DFT results

formula	symmetry	system	theory	shortest Pd–As separation, defect charge -2 [Å]	Δr(Pd) from the lattice site, q = -2 [Å]
CuAu-ordered GaAlAs2	P-4m2	Pd on Ga's site, an ordered alloy	DD-RSH-CAM	2.44	0.04